First-principles data

PET-MAD-S 1.6 (machine-learned potential) gives CdZn₂BeTe₄ in Pm, no. 6 a mean atomic volume of 28 Å³/atom.